We ran DFT (r2SCAN) on As10 Fe19 [P4, no. 75] and found that its enthalpy of formation is -0.04 eV atom⁻¹.